| formula | space group | system | method | remark | surface energy [J/m2] |
|---|---|---|---|---|---|
| Al2BP3 | I-4m2, #119 | (100) facet, 7.2 Å film | PBE+D3 | doubtful: it includes the strain energy of another functional's geometry | 1.1 |